DFT results

TaWS4 in P-6m2, hexagonal
functional: LAK
DOS within ~0.2 eV of EF: 0.368 states/eV per atom

GaN in P-6m2, hexagonal
functional: SCAN
DOS within ~0.2 eV of EF: 0.188 states/eV per atom
mean carrier speed at the Fermi energy: 5.182 10⁵ m/s
energy difference ΔE with respect to the wurtzite phase: 1002 meV/atom

V6GeSi in Pm-3, -0.5% uniaxial strain along [001]
functional: DFT-PBE
DOS within ~0.2 eV of EF: 1.413 states/eV per atom
E_strain: 0.154 meV/atom
tension-positive uniaxial stress: -0.923 GPa

Ti2SiGe in Pmmm, orthorhombic
functional: DFT-PBEsol
DOS within ~0.2 eV of EF: 0.621 states/eV per atom

CrN in I4/mmm, tetragonal, at the lattice parameters of MoN
functional: LDA (VWN)
remark: doubtful
DOS within ~0.2 eV of EF: 0.766 states/eV per atom
mean carrier speed at the Fermi energy: 3.425 10⁵ m/s

PdGeO2 in R-3m, rhombohedral, ε_biax = +1.2% in the (0001) plane
functional: vdW-DF-cx
DOS within ~0.2 eV of EF: 0.601 states/eV per atom
mean carrier speed at the Fermi energy: 2.606 10⁵ m/s

MoCrNi2 in P4/mmm
functional: LAK
remark: doubtful
DOS within ~0.2 eV of EF: 0.996 states/eV per atom
mean carrier speed at the Fermi energy: 3.068 10⁵ m/s

ZnSe in P6_3/mmc, hexagonal
functional: PBE+D3(BJ)
remark: doubtful
DOS within ~0.2 eV of EF: 0.089 states/eV per atom

1T-TiSe2
functional: DFT-r2SCAN
DOS within ~0.2 eV of EF: 0.243 states/eV per atom
mean carrier speed at the Fermi energy: 3.910 10⁵ m/s

L12 Pt3Ga
functional: DFT-PBEsol
DOS within ~0.2 eV of EF: 0.621 states/eV per atom
mean carrier speed at the Fermi energy: 3.584 10⁵ m/s

Zr4Si3Ge in P2/m, monoclinic, at the lattice parameters of Ti4Si3Ge
functional: DFT-PBE
DOS within ~0.2 eV of EF: 0.351 states/eV per atom

CoIr2 in P-3m1, trigonal, ε_biax = +1% in the (0001) plane
functional: DFT-PBE
DOS within ~0.2 eV of EF: 1.152 states/eV per atom
mean carrier speed at the Fermi energy: 4.321 10⁵ m/s
near-EF spin polarization: -18.55 %
largest on-site spin moment: 1.532 μB
E_strain: 5.489 meV/atom
half-trace of the in-plane stress tensor (compression negative): 6.481 GPa

GaTaCGe in P3m1, trigonal, ε_biax = +2% in the (0001) plane
functional: DFT-PBEsol
DOS within ~0.2 eV of EF: 0.458 states/eV per atom

PbSn in I-4m2, tetragonal, at a pressure of 4 GPa
functional: DFT-PBE
DOS within ~0.2 eV of EF: 0.523 states/eV per atom
mean carrier speed at the Fermi energy: 12.36 10⁵ m/s

NbMoSe4 in Cm, monoclinic, +1.5% [100] uniaxial strain
functional: r²SCAN+D3(BJ)
DOS within ~0.2 eV of EF: 0.537 states/eV per atom
E_strain: 0.496 meV/atom
tension-positive uniaxial stress: 0.662 GPa

NbAgSi2 in P4/nmm, tetragonal
functional: DFT-PBE
DOS within ~0.2 eV of EF: 0.214 states/eV per atom